- oxygen interstitial close to the amorphous ZrO2/amorphous Al2O3 interface, within amorphous ZrO2, 3.2 Å off interface 2, attached to 2 O in charge state q = +2, to 3 Zr in charge state q = -2: HSE06 (remark: one site in one model) net spin moment, q = -2 0.00 Bohr magnetons, distance from the O atom to its nearest bonded neighbor, Zr, in the -2 charge state 2.040 Å, IAO-based partial atomic charge on O at total charge -2 -0.80 e